{"compound": "Al4PAs2Sb", "space_group": "Amm2, no. 38", "method": "PBE", "hole eff. mass (directional harmonic avg.) [m0]": 0.230, "isotropic shear modulus μ (Hill approximation) [GPa]": 37.65, "modulus of elasticity (Hill average) [GPa]": 94.44, "Voigt-Reuss-Hill Poisson ratio ν_VRH": 0.254, "hardness (Vickers, empirical estimate) [GPa]": 5.684}
{"compound": "MnCdB4H16", "space_group": "Cmm2, no. 35", "method": "PBEsol", "hole eff. mass (directional harmonic avg.) [m0]": 1.111, "largest local spin magnetic moment μ_spin [μB]": 4.298}
{"compound": "GeSiN2O", "space_group": "P2_1, no. 4", "system": "+0.75% equibiaxial strain in (100)", "method": "revPBE+D3(BJ)-ATM", "hole eff. mass (directional harmonic avg.) [m0]": 1.926, "total energy per atom referenced to zero strain [meV/atom]": 0.916, "average of the two in-plane principal stresses (tension taken as positive) [GPa]": 1.583}
{"compound": "Ge3SiO8", "space_group": "Cmmm, no. 65", "system": "+1% equibiaxial strain in (100)", "method": "AM05", "hole eff. mass (directional harmonic avg.) [m0]": 1.339}
{"compound": "In4YSc3N8", "space_group": "P3m1", "method": "PBEsol", "remark": "doubtful", "hole eff. mass (directional harmonic avg.) [m0]": 3.983}
{"compound": "Mg5ZnO6", "space_group": "C2/m, no. 12", "system": "+1% equibiaxial strain in (001)", "method": "AM05", "remark": "doubtful", "hole eff. mass (directional harmonic avg.) [m0]": 1.614}
{"compound": "tungsten dichloride dioxide", "space_group": "Pmc2_1, no. 26", "system": "uniaxial [100] strain of -3%, laterally clamped", "method": "PBEsol", "remark": "doubtful", "hole eff. mass (directional harmonic avg.) [m0]": 1.561}
{"compound": "Hf3ZrS5Se3", "space_group": "Cm, no. 8", "system": "+1% biaxial strain in (100), no Poisson relaxation", "method": "PBE+D3(BJ)", "hole eff. mass (directional harmonic avg.) [m0]": 0.377, "total energy per atom referenced to zero strain [meV/atom]": 2.253, "average of the two in-plane principal stresses (tension taken as positive) [GPa]": 1.527}
{"compound": "LuYAl2O6", "space_group": "R32, no. 155", "method": "PBE", "hole eff. mass (directional harmonic avg.) [m0]": 0.890}
{"compound": "Ga5As4Sb", "space_group": "Cm, no. 8", "method": "r²SCAN+D3(BJ)", "hole eff. mass (directional harmonic avg.) [m0]": 0.102}
{"compound": "Mo2S3Se", "space_group": "P3m1", "system": "+2.4% shear strain between [11-20] and [0001]", "method": "GFN1-xTB (tight binding)", "remark": "doubtful: it relaxed to a cell whose proportions differ from the given one's by over 8%", "hole eff. mass (directional harmonic avg.) [m0]": 1.211, "total energy per atom referenced to zero strain [meV/atom]": 0.214, "tangential stress [GPa]": 0.152}
{"compound": "YInSe2Cl2", "system": "two-dimensional crystal", "method": "PBEsol", "hole eff. mass (directional harmonic avg.) [m0]": 0.960}
{"compound": "Na3LiI4", "space_group": "R-3m, no. 166", "method": "PBE", "remark": "doubtful", "hole eff. mass (directional harmonic avg.) [m0]": 0.861}
{"compound": "Li6F5Br", "space_group": "P2/m, no. 10", "system": "at a pressure of 4 GPa", "method": "LDA", "remark": "doubtful", "hole eff. mass (directional harmonic avg.) [m0]": 0.544}
{"compound": "hafnium germanate", "space_group": "P-4m2, no. 115", "method": "r²SCAN", "remark": "doubtful", "hole eff. mass (directional harmonic avg.) [m0]": 1.649}
{"compound": "sodium hexafluorogallate", "space_group": "Fm-3m, no. 225", "method": "PBEsol", "remark": "doubtful", "hole eff. mass (directional harmonic avg.) [m0]": 3.369}
{"compound": "Li2PtF6", "space_group": "P42/mnm", "system": "+3% biaxial strain in the (001) plane", "method": "PBEsol", "remark": "doubtful", "hole eff. mass (directional harmonic avg.) [m0]": 7.860}
{"compound": "GaYBN3", "space_group": "P3m1, no. 156", "method": "r²SCAN", "hole eff. mass (directional harmonic avg.) [m0]": 0.634}
{"compound": "TlGaSeTe", "space_group": "Fmmm", "method": "PBEsol", "remark": "doubtful: the gap is so narrow that the bands may be inverted", "hole eff. mass (directional harmonic avg.) [m0]": 0.364}
{"compound": "Sr2SnS4", "space_group": "Ama2, no. 40", "system": "uniaxial [100] strain of +2%, laterally clamped", "method": "r²SCAN", "hole eff. mass (directional harmonic avg.) [m0]": 1.317, "total energy per atom referenced to zero strain [meV/atom]": 1.639, "uniaxial normal stress (compression negative) [GPa]": 1.026}
{"compound": "Na2HgO2", "space_group": "I4/mmm, no. 139", "system": "+0.8% equibiaxial strain in (001)", "method": "GLLB-SC", "remark": "doubtful", "hole eff. mass (directional harmonic avg.) [m0]": 2.650}
{"compound": "Mg2HgZnTe4", "space_group": "R3m, no. 160", "method": "LDA", "hole eff. mass (directional harmonic avg.) [m0]": 0.187}
{"compound": "KYHf2O6", "space_group": "Amm2, no. 38", "system": "using the KLaHf2O6 cell parameters", "method": "RPBE", "hole eff. mass (directional harmonic avg.) [m0]": 1.681}
{"compound": "InLaNb2O7", "space_group": "I-4m2, no. 119", "method": "r²SCAN", "hole eff. mass (directional harmonic avg.) [m0]": 1.618}